Simulation summary

YZrAs in P4/nmm by DFT-PBE → volume 22.4 Å³ per atom
AlSb with an AlAs content of 40% and beryllium doping of 10^19.9 cm⁻³, for a growth temperature of 900 °C and an anion share of 0.7 by VASP (PBEsol with hybrid band edges) (remark: in holes, at the solubility limit) → log10 of the doping limit per cm³ 19.36
Ba2NdCu3O6 in P4/mmm, #123 by DFT (r2SCAN) (remark: 4f moments left out) → largest atomic moment 0.50 μB, magnetisation 0.00 T, size of the spin polarisation at Fermi level 0.0 %, lead of parallel spins over the best other order -61 meV per magnetic atom [lab value: ordered moment = 0.76 μB (for Nd, along c, 0 K)]
Rh3Se8 in R-3, #148, (02-21) surface by RPBE → adsorption energy of H by RPBE -0.40 eV, adsorption energy of S by RPBE -0.56 eV, adsorption energy of H less that of S by RPBE 0.16 eV
omeiite (OsAs2) in Pnnm by r2SCAN+rVV10 → density 11.13 g/cm³, energy above competing phases -188 meV/atom, cohesive energy 5.20 eV/atom [lab value: density = 11.2 g/cm³ (omeiite, 298 K, calculated from cell of natural mineral, about 14% Ru on Os site, X-ray cell)]
xenotime-type NdPO4 by the free ion's multiplets → free f ion's effective moment at 300 K 3.7 μB
Cu3Mg2SbO6 in C2/m, #12 by hybrid DFT (HSE06) → computed least direct gap 2.47 eV
SiO2: α-quartz with 1 O and 3 H added, and 1 Si removed, structure aca30b by our DFT code (PBEsol) → energy from the start -11.58 eV